| Formula | Space group | Theory | Result |
|---|---|---|---|
| CrTiVTe4 | Cm | r²SCAN | visible light transmission (VLT) at 10 nm film thickness 41 %; negative of the ratio of the real to the imaginary part of the permittivity at 633 nm 0.00; reflectivity at 633 nm 34 %; absolute reflectance anisotropy between polarizations at 633 nm 2 points; average interband ε<sub>2</sub> from 800 to 2500 nm 14.1; mean absorption cross section per unit volume of a small sphere in water at wavelengths from 700 to 1350 nm 5.9 μm² per μm³ |
| monoclinic PbDy2Te4 | P2/m | HSE | high-frequency dielectric constant ε<sub>∞</sub> 8.96; frequency of the lowest Γ-point optical mode 35 cm⁻¹; highest phonon frequency at Γ with the non-analytical term correction 166 cm⁻¹ |
| Ba<sub>4</sub>Zr<sub>3</sub>O<sub>10</sub> | I4/mmm, no. 139 | r²SCAN, at 300 K with vibrations | equilibrium volume at 300 K (r2SCAN + phonons) 15.88 A^3/atom |
| Mn<sub>3</sub>NiP<sub>2</sub> | Pmc2<sub>1</sub>, no. 26 | r²SCAN | magnetization M 0.83 μB/atom |